When Cd2CuSe2I (P3m1, No. 156) is calculated with r²SCAN, the volume is 28.6 Å³/atom.
We ran r²SCAN+rVV10 on Be7ZnCd2Te10 (Pmm2, No. 25) and found that its E_f is -0.44 eV atom⁻¹.
We ran r²SCANh on IrSnIn5Si2O8S (I4, No. 79) and found that its computed minimum direct energy gap is 2.23 eV, its computed fundamental gap including spin–orbit effects is 2.15 eV, its D_calc is 6.77 g cm⁻³ and its E_hull (compound itself excluded from the hull) is 104 meV per atom.
We ran r²SCAN on Si4P4SeS (Cm, No. 8) and found that its E_f is -0.29 eV atom⁻¹.
When In2IrMg (Fm-3m, No. 225) is calculated with r²SCAN, the volume is 18.1 Å³/atom.
When Li16Cu5Al11 (F-43m) is calculated with r²SCAN, the E_f is -0.17 eV atom⁻¹.
When PtC2O2Cl2 (Pma2, No. 28) is calculated with rev-vdW-DF2, the E_f is -0.65 eV atom⁻¹.
We ran r²SCAN on ZrMoC2 (P63/mmc) and found that its D_calc is 7.68 g cm⁻³, its cohesive energy Ec is 7.23 eV atom⁻¹ and its N(EF) is 0.03 per eV per atom.
We ran GGA-PBEsol on Sc3TaN4 (P63/mmc) and found that its ρel-ph (T = 300 K, lowest-resistivity direction) is 18.92 μΩ-cm, its ρ_max/ρ_min over crystal directions is 1.17, its electron-phonon resistivity at 77 K in the Ziman approximation is 0.77 μΩ-cm, its relative temperature coefficient of the electron-phonon resistivity, d(ln ρ)/dT, at 300 K is 0.553 % per K, its electron momentum relaxation time at 300 K (Drude model) is 55.8 fs and its DFT-PBEsol intraband plasma frequency is 2.10 eV.
We ran r²SCAN on TiB12 (Fm-3m) and found that its D_calc is 2.98 g cm⁻³, its cohesive energy Ec is 6.17 eV atom⁻¹ and its N(EF) is 0.132 per eV per atom.
We ran r²SCAN on GeF3 (Pm-3m, No. 221) and found that its computed band gap is 0.00 eV.
We ran r²SCAN on PdRh5La2B4 (Pmmm, No. 47) and found that its modulus of elasticity in shear is 99 GPa and its elastic modulus is 256 GPa.